BeMgTe$_{2}$ in No. 122 | r2SCAN+rVV10 | density: 4.35 g/cm³ | energy above competing phases: 37 meV/atom | cohesive energy: 3.37 eV/atom
Si: silicon with 1 C, 1 N and 2 H added, and 1 Si removed, in charge state −1, structure 961af8 | DFT-r2SCAN | energy from the start: -0.38 eV
NbScSb in No. 63 | r2SCAN+rVV10 | volume: 21.8 Å³/atom
40% SnS-alloyed SnSe:Na (N_Na = 10^20.3 cm⁻³, T$_{growth}$ = 600 °C, anion share = 0.9) | VASP (PBEsol with hybrid band edges) (remark: in holes, at the solubility limit) | log10 of the doping limit per cm³: 20.29
Ni$_{2}$ThLa in No. 59, (001) face, treated as non-magnetic | r2SCAN+rVV10 | work function: 2.51 eV
Al$_{3}$Ba in No. 2, treated as non-magnetic | DFT-r2SCAN | energy of formation: -0.25 eV/atom
ZnTe with 10^16.05 lithium dopant atoms per cubic centimetre, synthesized at 575 °C with the anion share set to 1 | VASP (PBEsol with hybrid band edges) | log10 of the holes per cm³: 16.37 | acceptor level: 0.0447 eV | log10 of the compensating charge per cm³: 13.48 | supersaturation: -0.755 eV
500 °C-annealed GaAs with a GaP content of 50% and magnesium doping of 10^18.1 cm⁻³ (growth conditions: 1000 °C, anion share 0, 10^−2 bar hydrogen) | VASP (PBEsol) | log10 of the holes per cm³: 18.02 | log10 of the compensating charge per cm³: 14.25 | supersaturation: -0.359 eV
AcCsTe$_{2}$ in No. 225, (210) face | r2SCAN+rVV10 (remark: perhaps lowered by a distortion) | surface energy: 0.43 J/m2
Bi$_{2}$SrO$_{6}$ in No. 162 | an optimally tuned hybrid (PBE-based) | tuned share of exact exchange at short range: 20.0 % | spread of the Wannier function that it's tuned on: 3.11 Å²
C$_{2}$H$_{4}$/MgO(001) (Ca site) | CCSD(T) embedded in MP2 and periodic PBE-D3 | binding energy: 0.324 eV
PtZnF$_{6}$ in No. 148 | PBE0 | computed band gap: 5.11 eV